Calculated properties

tetragonal (P42/nmc) ZrO<sub>2</sub>:La with La at a cation-site fraction of 6.25% and compensating V_O at an O-site fraction of 1.56%, on a (111) polar-phase template at +1% epitaxial strain, in its own energetically favored orientation, one Zr<sub>30</sub>La<sub>2</sub>O<sub>63</sub> quasirandom configuration by r2SCAN+rVV10 -> average transverse effective charge Z*<sub>T</sub> of La 4.25 e, average transverse effective charge Z*<sub>T</sub> of Zr 5.40 e, average transverse effective charge Z*<sub>T</sub> of O -2.71 e